r2SCAN gives GaSb (F-43m) (in tension along [211], other stresses relaxed) a d(Ga–Sb) of the most stretched bond at tensile strain ε = 0% of 2.657 angstrom, a d(Ga–Sb) of the most stretched bond at tensile strain ε = 1% of 2.669 angstrom, a d(Ga–Sb) of the most stretched bond at tensile strain ε = 2.5% of 2.688 angstrom, a d(Ga–Sb) of the most stretched bond at tensile strain ε = 5% of 2.724 angstrom, a d(Ga–Sb) of the most stretched bond at tensile strain ε = 7.5% of 2.764 angstrom and a d(Ga–Sb) of the most stretched bond at tensile strain ε = 10% of 2.808 angstrom.